Computed values

## amorphous SiO2 surface bearing 4.1 OH groups per nm², reaction O-H* + Ta(NMe2)5 → O-Ta(NMe2)4* + HNMe2 (Ta(NMe2)5 = pentakis(dimethylamido)tantalum) at a full inhibitor layer of bis(dimethylamino)dimethylsilane (bound by SiMe2(NMe2)2 + H* → SiC4H12N* + C2H7N; 2.1 per nm²), less one molecule per cell,, 1.45 nm² cell, gas at 10 Pa
transition-state theory on ωB97M-V//r²SCAN+rVV10 results
remark: not checked against measurements; one patch of a glass that a learned potential made; the reference layer relaxed to a lower form; the slab has a lower form; with estimated vibrations
Arrhenius activation energy of the reaction from the adsorbed state (250 °C): 0.41 eV
log10 of the rate constant of the reaction from the adsorbed state in s⁻¹ (250 °C): 10.4
log10 of the reverse rate constant in s⁻¹ (250 °C): 8.7
log10 of the reaction probability per collision (250 °C): -1.1

## Ru(0001), with a quarter layer of O in hcp hollows (2×2), reaction Ru(tmm)(CO)3 → C7H5O3Ru* + H* (by C-H scission, on the surface's metal atoms; Ru(tmm)(CO)3 = tricarbonyl(trimethylenemethane)ruthenium), 1.01 nm² cell, gas at 10 Pa
transition-state theory on rev-vdW-DF2//r²SCAN+rVV10 results
remark: this method missed its lab check on sticking probabilities
Arrhenius activation energy of the reaction from the adsorbed state (250 °C): 1.00 eV
log10 of the rate constant of the reaction from the adsorbed state in s⁻¹ (250 °C): 4.5
log10 of the reverse rate constant in s⁻¹ (250 °C): 9.4
log10 of the reaction probability per collision (250 °C): 0.0

## Cu2O(100) with 5.6 bridging OH per nm² (a model of copper's native oxide), reaction O-H* + RuO4 → O-RuO3(OH)*, 1.43 nm² cell, gas at 10 Pa
transition-state theory on r²SCAN+rVV10 results
remark: this method missed its lab check on sticking probabilities; a lower path may exist; a structure isn't fully relaxed; an electron probably moves on adsorption; the path was followed in a higher electronic state
Arrhenius activation energy of the reaction from the adsorbed state (250 °C): 1.00 eV
log10 of the prefactor of the reaction from the adsorbed state in s⁻¹ (250 °C): 12.5
log10 of the rate constant of the reaction from the adsorbed state in s⁻¹ (250 °C): 2.9
log10 of the forward rate per site in s⁻¹, ignoring the reverse reaction (250 °C): 2.9

## bare Mo(110), reaction MoOCl4 → MoOCl3* + Cl* at a full inhibitor layer of acetylacetone (enol) (bound by Hacac → C5H7O2* + ½ H2; 3.3 per nm²), 1.54 nm² cell, gas at 10 Pa
transition-state theory on rev-vdW-DF2//r²SCAN+rVV10 results
remark: not checked against measurements; an unconfirmed saddle; each molecule is taken to wait as the bound ion; the adsorbed precursor is ionized, so this holds only at about one per cell; with estimated vibrations
Arrhenius activation energy of the reaction from the adsorbed state (400 °C): 1.12 eV
log10 of the rate constant of the reaction from the adsorbed state in s⁻¹ (400 °C): 3.8
log10 of the forward rate per site in s⁻¹, ignoring the reverse reaction (400 °C): 2.8